First-principles data

At the r²SCAN+rVV10 level, Tl6MoBr12 [P-1] shows a Br 4p-band center vs. EF (occupied states) of -2.35 eV.

At the r²SCAN+rVV10 level, InSb2Se [P2_1/m] shows a Sb 5p-band center vs. EF (occupied states) of -3.11 eV, a number of electrons in occupied 4p states per Se atom of 4.5 and a Se 4p-band center vs. EF (occupied states) of -3.04 eV.

According to r²SCAN, Li3Pu3VS8 [R-3m] has a S 3p-band center vs. EF (occupied states) of -3.08 eV.

According to r²SCAN+rVV10, Y4GeSb2As [P2/m] has an As 4p-band center vs. EF (occupied states) of -2.08 eV.

At the r²SCAN+rVV10 level, K4CaCe3S8 [R-3m] shows a S 3p-band center vs. EF (occupied states) of -2.48 eV.

At the r²SCAN+rVV10 level, CaLaSb4 [Cmmm] shows a Sb 5p-band center vs. EF (occupied states) of -2.54 eV.

At the r²SCAN level, Hf2TiAs3 [P-3m1] shows an As 4p-band center vs. EF (occupied states) of -4.24 eV.

At the r²SCAN+rVV10 level, La3GeTe2 [C2/c] shows a Ge 4p-band center vs. EF (occupied states) of -1.46 eV, a number of electrons in occupied 5s states per Te atom of 1.6, a Te 5s-band center vs. EF (occupied states) of -11.97 eV, a number of electrons in occupied 5p states per Te atom of 4.4 and a Te 5p-band center vs. EF (occupied states) of -3.70 eV.

At the r²SCAN+rVV10 level, FrPbSb [C2/m] shows a Sb 5p-band center vs. EF (occupied states) of -1.95 eV.

According to r²SCAN+rVV10, Ba2AuNpS5 [Cmc2_1] has a Np 5f-band center vs. EF (occupied states) of -1.16 eV, a number of electrons in occupied 3p states per S atom of 4.8 and a S 3p-band center vs. EF (occupied states) of -2.36 eV.

At the r²SCAN+rVV10 level, K3Tl4I8 [C2/m] shows an I 5p-band center vs. EF (occupied states) of -1.71 eV.

At the r²SCAN level, LaNiP [I4_1md] shows a P 3p-band center vs. EF (occupied states) of -3.49 eV.

According to r²SCAN+rVV10, In4GeS3 [Pmmn] has a Ge 4p-band center vs. EF (occupied states) of -3.24 eV, a number of electrons in occupied 3p states per S atom of 4.6 and a S 3p-band center vs. EF (occupied states) of -4.30 eV.

At the r²SCAN level, Lu3TlC [Pm-3m] shows a Tl 6p-band center vs. EF (occupied states) of -1.60 eV, a number of electrons in occupied 2p states per C atom of 3.4 and a C 2p-band center vs. EF (occupied states) of -2.43 eV.

According to r²SCAN+rVV10, Y8BiSb3Te4 [R-3m] has a Te 5p-band center vs. EF (occupied states) of -4.46 eV.

At the r²SCAN level, ThPSe [P4/nmm] shows a Se 4p-band center vs. EF (occupied states) of -3.92 eV.